* La2AlSi in P21/m: PBEsol θD^el 238.7 K